First-principles data

Cu4Pd (space group I4/m), ε_[001] = +2.25%, uniaxial by GGA-PBEsol => lowest zone-center optical phonon frequency (negative if imaginary) 149.3 cm⁻¹
cubic CaGeO3 perovskite (space group Pm-3m) by LDA => lowest zone-center optical phonon frequency (negative if imaginary) 109.6 cm⁻¹
Ga2AlAs3 (space group P3m1) by r²SCAN => lowest zone-center optical phonon frequency (negative if imaginary) 60.20 cm⁻¹, average lattice thermal conductivity at 300 K 38.57 W/mK, κL perpendicular to c at 300 K 42.07 W/mK, c-axis lattice thermal conductivity at 300 K 31.58 W/mK, orientation-averaged phonon thermal conductivity at 300 K for isotopically pure material 39.26 W/mK
GaInB2Sb4 (space group Amm2) by PET-MAD-S 1.6 (machine-learned potential) => lowest zone-center optical phonon frequency (negative if imaginary) 47.89 cm⁻¹
HfSeH2 (space group R-3m) by HSE06+D3 => lowest zone-center optical phonon frequency (negative if imaginary) 44.17 cm⁻¹
MoPt2Al (space group P4/mmm) by LDA => lowest zone-center optical phonon frequency (negative if imaginary) 88.12 cm⁻¹
AuCaSi (space group P4/nmm) by MACE-MPA-0 (machine-learned potential) => lowest zone-center optical phonon frequency (negative if imaginary) 48.21 cm⁻¹
Sn8AuAg (space group C222), +2% equibiaxial strain in (100) by GGA-PBEsol => lowest zone-center optical phonon frequency (negative if imaginary) 26.68 cm⁻¹
In2LaCs3S6 (space group Cm) by r²SCAN => lowest zone-center optical phonon frequency (negative if imaginary) 52.50 cm⁻¹, relative permittivity εr (electronic contribution, averaged over directions) 5.081, long-wavelength refractive index n∞ averaged over polarisation directions 2.254
Cu5Ge (space group C2/m) by GGA-PBEsol => lowest zone-center optical phonon frequency (negative if imaginary) 119.0 cm⁻¹
Pt3HfS8 (space group P-3m1), +3% equibiaxial strain in (0001) by HSE06+D3(BJ) => lowest zone-center optical phonon frequency (negative if imaginary) 29.03 cm⁻¹
SnNi2Au (space group P4/mmm) by PET-OMat-S (machine-learned potential) => lowest zone-center optical phonon frequency (negative if imaginary) 64.18 cm⁻¹
LaHCl2 (space group R3m) by rVV10 => lowest zone-center optical phonon frequency (negative if imaginary) 146.4 cm⁻¹
AlScN2 (space group P4/mmm), +2.4% equibiaxial strain in (001) by GGA-PBEsol => lowest zone-center optical phonon frequency (negative if imaginary) -53.07 cm⁻¹
Ag2ZnBr4 (space group I-4) by LDA => lowest zone-center optical phonon frequency (negative if imaginary) 24.95 cm⁻¹
CoMo (space group Pmma) by HSE => lowest zone-center optical phonon frequency (negative if imaginary) 47.54 cm⁻¹
NaGeSb (space group P6_3mc), under biaxial strain of +2% in the (0001) plane, other dimensions fixed by r²SCAN => lowest zone-center optical phonon frequency (negative if imaginary) 31.06 cm⁻¹
Ti2TaNb3 (space group Cmmm), on the lattice of Ti2TaMo3 by HSE => lowest zone-center optical phonon frequency (negative if imaginary) 76.53 cm⁻¹
HfNbC (space group P3m1) by PET-MAD-S 1.6 (machine-learned potential) => lowest zone-center optical phonon frequency (negative if imaginary) 139.1 cm⁻¹
MoF3 (space group R-3c) by GGA-PBEsol (remark: not the ground state) => lowest zone-center optical phonon frequency (negative if imaginary) 115.7 cm⁻¹
Rh5Mg (space group P-62m) by MACE-MPA-0 (machine-learned potential) => lowest zone-center optical phonon frequency (negative if imaginary) 108.4 cm⁻¹
CuScSi (space group P6_3/mmc), +1.6% equibiaxial strain in (0001) by r²SCAN => lowest zone-center optical phonon frequency (negative if imaginary) -165.0 cm⁻¹
ZnCd2MgTe4 (space group Pmm2) by r²SCAN => lowest zone-center optical phonon frequency (negative if imaginary) 36.09 cm⁻¹, average lattice thermal conductivity at 300 K 5.370 W/mK, orientation-averaged phonon thermal conductivity at 300 K for isotopically pure material 5.484 W/mK
H2HgF4 (space group C2/m), at 1.5 gigapascals by rVV10 => lowest zone-center optical phonon frequency (negative if imaginary) 84.22 cm⁻¹